* Nb2MoCrN4 [P-6m2]: HSE06 hybrid DFT calculated bandgap energy 0.0 eV